Calculated properties

DFT (r2SCAN) predicts that Mo₃S₄ (No. 176) has a total magnetic moment per atom of 0.15 Bohr magnetons per atom.

DFT (r2SCAN) gives VNi₂Be (No. 123) a total magnetic moment per atom of 0.00 Bohr magnetons per atom.

DFT (r2SCAN) predicts that ZrNb2Ge2 (P4/mbm) has a total magnetic moment per atom of 0.00 Bohr magnetons per atom.

r2SCAN+rVV10 gives Y₂ZnO₂Cl₄ (No. 115) a total magnetic moment per atom of 0.00 Bohr magnetons per atom.

DFT (r2SCAN) gives NdMg5Cu2 (Cmcm) (remark: 4f moments left out) a total magnetic moment per atom of 0.00 Bohr magnetons per atom.

DFT (r2SCAN) predicts that K2SnGe2O7 (C2/c) has a total magnetic moment per atom of 0.00 Bohr magnetons per atom.

DFT-PBE predicts that LiGd₄Zn (No. 123) has a total magnetic moment per atom of 0.00 Bohr magnetons per atom.

r2SCAN+rVV10 gives NdC₄SeF (No. 1) (remark: 4f moments left out) a total magnetic moment per atom of 0.00 Bohr magnetons per atom.

DFT (r2SCAN) gives scheelite-type europium(II) molybdate a total magnetic moment per atom of 1.17 Bohr magnetons per atom.

DFT (r2SCAN) gives Na₃PO₄ (trisodium phosphate) (No. 114) a total magnetic moment per atom of 0.00 Bohr magnetons per atom.

DFT (r2SCAN) gives Cs2SnI6 (Fm-3m) a total magnetic moment per atom of 0.00 Bohr magnetons per atom.

r2SCAN+U gives Cs₄CoFe₃O₈ (No. 1) a total magnetic moment per atom of 0.06 Bohr magnetons per atom.

DFT-PBE gives TmMg₃ (No. 221) (remark: 4f moments left out) a total magnetic moment per atom of 0.00 Bohr magnetons per atom.

DFT (r2SCAN) predicts that NdMnPt₃B (No. 191) (remark: 4f moments left out) has a total magnetic moment per atom of 0.71 Bohr magnetons per atom.

hybrid DFT (HSE06) predicts that Ra₂GdWO₆ (No. 194) has a total magnetic moment per atom of 0.00 Bohr magnetons per atom.

r2SCAN+rVV10 gives FeTlAs (No. 67) a total magnetic moment per atom of 0.00 Bohr magnetons per atom.

r2SCAN0 gives Rb₃YBr₆ (No. 146) a total magnetic moment per atom of 0.00 Bohr magnetons per atom.

DFT-PBE gives ScTiPt2 (Fm-3m) a total magnetic moment per atom of 0.00 Bohr magnetons per atom.

DFT-PBE gives Ar2NaSbF6 (Fm-3m) a total magnetic moment per atom of 0.00 Bohr magnetons per atom.

DFT-PBE predicts that Cs₂MnCrO₄ (No. 82) has a total magnetic moment per atom of 0.38 Bohr magnetons per atom.

r2SCAN+D4 gives Y(OH)Se (P63mc) a total magnetic moment per atom of 0.00 Bohr magnetons per atom.

r2SCAN0 predicts that Na₂CaMgF₆ (No. 146) has a total magnetic moment per atom of 0.00 Bohr magnetons per atom.

DFT (r2SCAN) gives Sr₂Ge (distrontium germanide) (No. 225) a total magnetic moment per atom of 0.00 Bohr magnetons per atom.

r2SCAN+rVV10 gives KPF6 (R-3) a total magnetic moment per atom of 0.00 Bohr magnetons per atom.

r2SCAN+rVV10 predicts that antiperovskite Ni₃InN has a total magnetic moment per atom of 0.00 Bohr magnetons per atom.

r2SCANh gives Ba₃Lu₂WO₉ (No. 164) a total magnetic moment per atom of 0.00 Bohr magnetons per atom.

r2SCAN+U gives KCo2O3 (P21) a total magnetic moment per atom of 0.00 Bohr magnetons per atom.

DFT-PBE gives CsK₃Se (No. 194) a total magnetic moment per atom of 0.00 Bohr magnetons per atom.

DFT (r2SCAN) predicts that AgMnTe₂ (No. 33) has a total magnetic moment per atom of 1.00 Bohr magnetons per atom.

r2SCAN+rVV10 gives LiRh (No. 187) (remark: the magnetic order is undecided) a total magnetic moment per atom of 0.00 Bohr magnetons per atom.

r2SCAN+U predicts that NaNiTc2O6 (C2/m) has a total magnetic moment per atom of 0.00 Bohr magnetons per atom.

r2SCAN+rVV10 predicts that Sr₂CdI₆ (No. 162) has a total magnetic moment per atom of 0.00 Bohr magnetons per atom.